According to HSE12s, double perovskite La2NiPtO6 has a magnetization M of 0.20 μ_B/atom.

According to r²SCAN, Cu substituting for Ge in thortveitite-type Sc2Ge2O7 [C2/m] (25% Cu) has a cell spin magnetic moment of 3 μ_B and a maximum local spin moment of 1.089 μ_B.

At the LDA level, the LaYGe3(0 0 1) surface [Cmcm] (t_film = 8.0 Å) (remark: doubtful: it includes the strain energy of another functional's geometry) shows a surface energy σ of 1.17 J m-2.

According to PBEsol, the TiPdAl(10-10) surface [P63/mmc] (t_film = 11.5 Å) has a workfunction of 4.91 eV.

According to MACE-MPA-0+D3(BJ) (machine-learned potential), the ordered In0.6Al0.4Sb(1 0 0) surface [I-4m2] (t_film = 9.0 Å) has a surface energy σ of 0.61 J m-2.

According to PBEsol+U, DyNi2Si2 [I4/mmm] has a magnetization M of 1.03 μ_B/atom.

According to MS0, the ordered Ba0.5Sr0.5Te(1 1 0) surface [P4/mmm] (t_film = 13.6 Å) has a calculated E_gap of 2.25 eV.

At the r²SCAN+rVV10 level, the NaCuC2(1 1 0) surface [P4/mmm] (t_film = 10.5 Å) shows an IP of 5.32 eV.

According to r²SCAN, a neutral missing Cr atom (v_Cr) (site 1 of 2) in Cr2TiZr2N5 [R3m] (40-atom supercell) (remark: not the ground state; doubtful: the cell isn't fully relaxed) has a mean density of states in a window of roughly ±0.4 eV centred on E_F of 0.259 states/eV per atom, a DOS spin polarization near E_F of -22.14 %, a cell spin magnetic moment of 16.41 μ_B and a maximum local spin moment of 2.396 μ_B.

According to r²SCAN+rVV10, an Al-for-W substitution (Al_W) in tetragonal tungsten trioxide [P4/ncc] (1-in-8 replacement) (remark: doubtful: it includes the strain energy of another functional's geometry) has a ΔE_sub of 4.83 eV.

According to PBEsol, PtCuAl4 [C2/m] has a minimum optical phonon frequency ω_min at the Γ point (imaginary modes negative) of 77.50 cm^-1.

At the HSE06+D3(BJ) level, a neutral missing Se atom (v_Se) (site 4 of 5) in TaSn2SSe5 [P3m1] (36-atom supercell) shows a mean density of states in a window of roughly ±0.4 eV centred on E_F of 0.206 states/eV per atom.

According to SOGGA, a Sn-for-Pt substitution (Sn_Pt) in L12 Pt3In (1-in-24 replacement) (remark: doubtful) has a ΔE_sub of -0.72 eV.

According to r²SCAN+D3(BJ), HfSn3S7Se [Cm] has an a-axis length of 24.75 Å, a lattice constant b of 3.666 Å and a cell parameter along the c axis of 6.391 Å.

At the PET-MAD-S 1.6 (machine-learned potential) level, La4SnSe3 [I4/mmm] shows an elastic stiffness constant C44 of 15.35 GPa, a Poisson's ratio ν_H in the Hill approximation of 0.307, a polycrystalline longitudinal sound velocity of 3.991 km/s, a transverse sound velocity v_t of the polycrystalline aggregate of 2.107 km/s and a Θ_D (elastic) of 224.6 K.

According to r²SCAN+rVV10, NaNi2In2 [P-1] has a volume per atom of 19.5 Å³ per atom.